anion dissociation (TiBr3⁻ → TiBr2⁻ + Br, gas phase) was studied in ωB97M-V//ωB97X-D3(BJ) (remark: not checked against measurements; unsure, as CCSD(T) disagrees; a ground state's spin is unsure), where its dissociation energy at 0 K equals 4.59 eV.
The Ru_i defect in 4H-CSi (lowest-energy configuration for each charge state) was studied in HSE06 (remark: not checked against measurements), where its transition level above the valence band top at a hydrostatic volume change of -1.5% (+1/-1) equals 2.272 eV, its transition level above the valence band top at a hydrostatic volume change of +1.5% (+1/-1) equals 2.160 eV, its transition level above the valence band top at -2% biaxial strain in the (001) plane (+1/-1) equals 2.213 eV, its transition level above the valence band top at +2% biaxial strain in the (001) plane (+1/-1) equals 2.018 eV, its transition level above the valence band top at -1% strain under uniaxial stress along [100] in the most favourable orientation (+1/-1) equals 2.162 eV and its transition level above the valence band top at +1% strain under uniaxial stress along [100] in the most favourable orientation (+1/-1) equals 2.153 eV.
The reaction HfCp(NMe2)3 → C11H22HfN3* + H* (by C-H scission; HfCp(NMe2)3 = (cyclopentadienyl)tris(dimethylamido)hafnium) on bare W(110) surface (1.13 nm² supercell) was studied in RPBE//r²SCAN+rVV10 (remark: r2SCAN+rVV10 missed its lab check on barriers; crowded by its periodic images), where its transition-state energy (relative to the separated reactants) equals 0.70 eV.
the CH3N(CH2)CH2CN(CH3)CH3 adsorbate on Ni(111) was studied in rev-vdW-DF2, where its shortest bond from adsorbate C to surface Ni equals 1.90 Å, its shortest bond from adsorbate N to surface Ni equals 2.02 Å, its C-N bond length within the adsorbate equals 1.48 Å and its C-C bond length within the adsorbate equals 1.52 Å.
Within r²SCAN ΔSCF on r²SCAN+rVV10 geometries, a Ga atom (bonded to 3 C, and to O of the surface) of intact adsorbed GaMe3 on OH-terminated amorphous Al2O3 (7.2 OH nm⁻²) (0.90 nm⁻² coverage) (remark: not checked against measurements; one small patch, and a learned potential made the glass; the surface is metastable, as it has a lower form; a bond of the surface opens) is found to have a core-level Ga 2p3/2 binding-energy shift (relative to Ga bonded to 3 C in gaseous GaMe3) of -2.20 eV, an initial-state part of the Ga 2p3/2 shift (relative to Ga bonded to 3 C in gaseous GaMe3) of -1.32 eV and a final-state (screening) part of the Ga 2p3/2 shift (relative to Ga bonded to 3 C in gaseous GaMe3) of -0.88 eV.
Within HSE06 on r²SCAN geometries, an O atom (bonded to 2 In, 1 Ga and 1 Zn; to 2 In and 1 Ga without the defect; 2.79 Å from the defect) at an O vacancy holding one H (charge -1; as H on metal; the missing O was bonded to 1 In, 1 Ga and 1 Zn; nearest metals Zn at 1.6 Å, In at 2.0 Å, Ga at 2.5 Å, Zn at 3.1 Å and Zn at 3.5 Å) in InGaZnO4 quenched into the amorphous state at 270 K ps⁻¹ (remark: such values missed their lab check; a learned potential made the glass; it may ionize in a larger cell; metals trap two of the electrons, and in HSE06 such forms are almost never as stable as charge +1; includes a lasting rearrangement of the glass) is found to have a quadrupole coupling C_Q of ¹⁷O of 4.04 MHz.
Ag 2-atom cluster supported on TiN(111) with a complete F layer occupying the next layer of N sites (lowest-energy geometry found, no chemical reaction with the support) was studied in GGA-PBEsol (remark: the same calculation in r2SCAN+rVV10 missed its lab check; an idealized termination), where its binding energy per atom against isolated adatoms (positive if bound) equals 0.99 eV, its energy to detach one atom as an isolated adatom equals 1.97 eV, its energy per atom relative to the bulk metal equals 2.06 eV and its binding energy per atom against free atoms (positive if bound) equals 1.03 eV.
Within HSE06 on r²SCAN geometries, a Ga atom (neighbours O at 1.77, 1.82 and 1.83 Å; H at 1.67 Å; nearest metal Zn at 2.86 Å; 1.67 Å from the defect) at an O vacancy holding one H (charge -1; as H on metal; the missing O was bonded to 1 In, 1 Ga and 2 Zn; nearest metals Zn at 1.9 Å, Ga at 1.9 Å, In at 2.2 Å, Zn at 2.3 Å and Zn at 3.4 Å) in amorphous phase of In-Ga-Zn-O with 5:1:6 cation stoichiometry (remark: such values missed their lab check; a learned potential made the glass; it may ionize in a larger cell; metals trap two of the electrons, and in HSE06 such forms are almost never as stable as charge +1) is found to have a quadrupole coupling C_Q of ⁷¹Ga of 27.4 MHz and a field-gradient asymmetry η of 0.43.